Compound & Space group & Method & Remark & Result \\
\hline
Sc2InYN4 & Cmmm, #65 & rMS-RPBEl & doubtful & hole mass (harmonic mean over directions) 0.777 m_e \\
NaLiTiF6 & P312 & WC & doubtful & hole mass (harmonic mean over directions) 3.181 m_e \\
Mg2YBiO6 & R3, #146 & r2SCAN+rVV10 & doubtful & hole mass (harmonic mean over directions) 3.643 m_e \\
Zn3CdSSeTe2 & Cm, #8 & DFT-PBEsol & - & hole mass (harmonic mean over directions) 0.189 m_e; shear modulus (Hill average) 23.02 GPa; Young's modulus (Hill average) 60.73 GPa; highest zone-centre vibration of the computed cell 284.5 cm⁻¹; energy of mixing from Cd4SSeTe2 and Zn4SSeTe2 in the I-42m structure 5.444 meV/atom; Poisson's ratio (Hill average) 0.319 \\
PbCd2SSe2 & P3m1, #156 & r2SCAN-L & - & hole mass (harmonic mean over directions) 0.489 m_e \\
Sr2MgBi2 & Cmc21 & TASK & - & hole mass (harmonic mean over directions) 0.312 m_e \\
AlPSiS & P3m1, #156 & r2SCAN+D3(BJ) & - & hole mass (harmonic mean over directions) 0.551 m_e \\
MgZn2Se3 & P3m1 & BEEF-vdW & - & hole mass (harmonic mean over directions) 0.302 m_e; shear modulus (Hill average) 21.83 GPa; Young's modulus (Hill average) 57.12 GPa; elastic constant C11 84.85 GPa; elastic constant C12 34.62 GPa \\
Ba2SrCaS4 & P2/m, #10 & HLE17 & - & hole mass (harmonic mean over directions) 0.838 m_e \\
HgZnSi2P4 & I-4, #82 & HLE16 & - & hole mass (harmonic mean over directions) 0.465 m_e \\
CaMgSe2 & R3m, #160 & TASK & - & hole mass (harmonic mean over directions) 0.541 m_e \\
Al5P4As & I-4m2 & MS-B86bl & - & hole mass (harmonic mean over directions) 0.385 m_e \\
Sr3S2Se & P-3m1, #164 & DFT (LDA) & - & hole mass (harmonic mean over directions) 0.485 m_e; shear modulus (Hill average) 35.05 GPa; Young's modulus (Hill average) 86.86 GPa; elastic constant C11 99.48 GPa; elastic constant C12 28.37 GPa \\
ZnCdSb4 & Pc, #7 & DFT-r2SCAN & - & hole mass (harmonic mean over directions) 0.370 m_e; highest zone-centre vibration of the computed cell 197.2 cm⁻¹; energy of mixing from ZnSb2 and CdSb2 in the Pna21 structure 7.025 meV/atom \\
AgCd2GaS4 & I-42m, #121 & DFT-PBEsol & - & hole mass (harmonic mean over directions) 0.382 m_e; shear modulus (Hill average) 19.41 GPa; Young's modulus (Hill average) 53.05 GPa; elastic constant C11 82.78 GPa; elastic constant C12 59.42 GPa \\
AuCu2VSe4 & P-42m, #111 & r2SCAN+SOC & - & hole mass (harmonic mean over directions) 0.520 m_e \\
NaLiTe & F-43m, #216 & DFT-PBEsol & - & hole mass (harmonic mean over directions) 0.556 m_e; shear modulus (Hill average) 10.48 GPa; Young's modulus (Hill average) 27.31 GPa; elastic constant C11 39.34 GPa; elastic constant C12 15.04 GPa \\
KICl2 & R-3m & DFT-PBEsol & - & hole mass (harmonic mean over directions) 1.284 m_e; shear modulus (Hill average) 3.50 GPa; Young's modulus (Hill average) 9.48 GPa; elastic constant C11 17.86 GPa; elastic constant C12 13.55 GPa \\
ZnGa2SSe3 & P1, #1 & mBJ & - & hole mass (harmonic mean over directions) 0.510 m_e \\
RbNaCa2AsSb & P4mm, #99 & MGGAC & doubtful & hole mass (harmonic mean over directions) 1.439 m_e \\
Cu2MgGeSe4 & I-42m, #121 & DFT-r2SCAN & - & hole mass (harmonic mean over directions) 0.256 m_e \\
B3PAsSb & P3m1, #156 & DFT (LDA) & - & hole mass (harmonic mean over directions) 0.269 m_e \\
InScGaY2N5 & Cm, #8 & r2SCAN+D3(BJ) & doubtful & hole mass (harmonic mean over directions) 3.601 m_e \\
BaSn2S3 & C2/c, #15 & DFT-PBEsol & - & hole mass (harmonic mean over directions) 0.783 m_e; shear modulus (Hill average) 8.31 GPa; Young's modulus (Hill average) 21.85 GPa; Poisson's ratio (Hill average) 0.315; longitudinal speed of sound in a polycrystal 2.683 km/s \\